Computed values

Calculations on In₆Sr₂Si (space group P3̄m1) with DFT-PBEsol yield a density of electronic states g(E) within roughly 0.2 eV on either side of the Fermi level of 0.446 states/eV per atom.
Calculations on CdIr₂Sc (space group Fm3̄m) with DFT-PBEsol yield an average volume per atom of 16.2 Å³/atom.
Calculations on TiTaSi (space group P4/nmm) with r2SCAN+rVV10 (remark: doubtful: it includes the strain energy of another functional's geometry) yield a heat of formation of -0.54 eV per atom.
Calculations on CoLaH₆ (space group R3̄m) with TM yield a CBM effective mass of 0.75 m0.
Calculations on Ga₅N₃As₂ (space group Cm) with DFT (r2SCAN) yield a density of electronic states g(E) within roughly 0.2 eV on either side of the Fermi level of 0.034 states/eV per atom.
With SevenNet-l3i5+D3(BJ) (machine-learned potential), we obtain for C4H12Br4FeN (space group F-43m) (remark: without LO-TO splitting) a top zone-centre optical mode of 3101 cm⁻¹.
Calculations on Ga₂TiZn (space group P4/mmm) with TM yield a heat of formation of -0.48 eV per atom.
With SevenNet-l3i5 (machine-learned potential), we obtain for CeZnMg (space group P63/mmc) an elastic constant C44 of 21.39 GPa, a Poisson's ratio from the Hill-averaged bulk and shear moduli of 0.252, a v_L (polycrystal) of 3.655 km/s, a transverse elastic wave velocity in the polycrystal of 2.104 km/s and a Debye temperature Θ_D from the average sound velocity of 245.5 K.